Calculated properties

Task: estimate the LAK on r2SCAN geometries result for a Ga atom (bonded to 5 O; 3.81 Å from the defect) at an O vacancy holding one H (charge +1; as H on metal; the missing O was bonded to 2 In and 2 Zn; nearest metals In at 2.0 Å, Zn at 2.2 Å, In at 2.2 Å, Zn at 2.3 Å and Ga at 3.4 Å) in low-density a-InGaZnO4 model with ρ = 5.24 g·cm⁻³ (remark: such values missed their lab check; a learned potential made the glass).
Answer: quadrupole coupling C_Q of ⁷¹Ga -15.7 MHz